{"compound": "monoclinic ordered Cs₀.₂K₀.₈H", "space_group": "C2/m", "system": "(110) slab, film 11.5 angstroms in thickness", "method": "HSE06", "E_vac − E_CBM [eV]": 0.9}
{"compound": "HfTeH2", "space_group": "R3m", "system": "(11-20) surface, 7.1 Å film", "method": "LDA", "E_vac − E_CBM [eV]": 4.2}
{"compound": "monoclinic ordered W₀.₅Mo₀.₅SeTe", "space_group": "Cm", "system": "ultrathin sheet, thickness 1 layer", "method": "HSE06+D3", "E_vac − E_CBM [eV]": 3.6}
{"compound": "orthorhombic ordered Cd₀.₂Hg₀.₈Se₀.₂Te₀.₈", "space_group": "Imm2", "system": "(010) slab, film 6.8 angstroms in thickness", "method": "LDA", "E_vac − E_CBM [eV]": 4.5}
{"compound": "Mg2ZnO3", "space_group": "Cmmm", "system": "(010) surface, 19.1 Å film", "method": "LDA", "E_vac − E_CBM [eV]": 3.2}
{"compound": "trigonal TiHf₂Se₆", "space_group": "P-31m", "system": "ultrathin sheet, 2 layers thick", "method": "r2SCAN+rVV10", "E_vac − E_CBM [eV]": 5.3}
{"compound": "Cr2TeO6", "system": "(001) film, about 9 Å thick", "method": "PBEsol", "E_vac − E_CBM [eV]": 5.8}
{"compound": "monoclinic Bi₂FeF₈", "space_group": "C2/m", "system": "(110) slab, film 11.5 angstroms in thickness", "method": "r2SCAN", "E_vac − E_CBM [eV]": 2.8}
{"compound": "Rb2LiRhBr6", "space_group": "P-3m1", "system": "(10-10) surface, 12.6 Å film", "method": "r2SCAN", "E_vac − E_CBM [eV]": 3.7}
{"compound": "ScCoP", "space_group": "Pnma", "system": "(010) surface, 3.7 Å film", "method": "r2SCAN", "E_vac − E_CBM [eV]": 3.2}
{"compound": "orthorhombic ordered Mg₀.₄Cd₀.₆S₀.₂Te₀.₈", "space_group": "Imm2", "system": "(100) slab, film 6.7 angstroms in thickness", "method": "PBEsol+D3(BJ)", "E_vac − E_CBM [eV]": 3.4}
{"compound": "TlSe-type InGaTe2", "space_group": "I4/mcm", "system": "(100) surface, 16.5 Å film", "method": "HSE06", "E_vac − E_CBM [eV]": 4.8}
{"compound": "orthorhombic barium zincate", "space_group": "Pna2₁", "system": "(010) slab, film 7.3 angstroms in thickness", "method": "HSE12", "E_vac − E_CBM [eV]": 1.2}
{"compound": "monoclinic SnZrSe₄", "space_group": "P2/c", "system": "ultrathin sheet, thickness 1 layer", "method": "rev-vdW-DF2", "E_vac − E_CBM [eV]": 5.7}
{"compound": "monoclinic ReZrS₄", "space_group": "C2/m", "system": "ultrathin sheet, 2 layers thick", "method": "r2SCAN", "E_vac − E_CBM [eV]": 5.9}
{"compound": "orthorhombic potassium hydrosulfide", "space_group": "Cmcm", "system": "(100) slab, film 9.3 angstroms in thickness", "method": "WC", "E_vac − E_CBM [eV]": 1.4}
{"compound": "monoclinic SnPb₃Se₂Te₂", "space_group": "Cm", "system": "(010) slab, film 6.6 angstroms in thickness", "method": "HISS", "E_vac − E_CBM [eV]": 3.9}
{"compound": "β-ThNa₂F₆", "system": "(10-10) slab, film 5.2 angstroms in thickness", "method": "HSE06", "E_vac − E_CBM [eV]": 1.0}
{"compound": "tetragonal In₂BaTe₄", "space_group": "I422", "system": "(100) slab, film 12.7 angstroms in thickness", "method": "r2SCAN+D3(BJ)-ATM", "E_vac − E_CBM [eV]": 4.1}
{"compound": "orthorhombic Cu₂Tl₂GeTe₄", "space_group": "Fmm2", "system": "(110) slab, film 8.3 angstroms in thickness", "method": "HSE06", "E_vac − E_CBM [eV]": 4.0}
{"compound": "rhombohedral PtCuF₆", "space_group": "R-3", "system": "(10-10) slab, film 7.2 angstroms in thickness", "method": "r2SCAN+rVV10", "E_vac − E_CBM [eV]": 8.3}
{"compound": "monoclinic PbGe₂F₆", "space_group": "C2/m", "system": "(010) slab, film 13.9 angstroms in thickness", "method": "HSE06", "E_vac − E_CBM [eV]": 1.9}
{"compound": "rhombohedral ZrSnBr₆", "space_group": "R-3", "system": "(11-20) slab, film 10.2 angstroms in thickness", "method": "HSE06", "E_vac − E_CBM [eV]": 4.3}
{"compound": "Ba3Si2As4", "space_group": "C2/c", "system": "(001) surface, 9.7 Å film", "method": "HSE06", "E_vac − E_CBM [eV]": 2.7}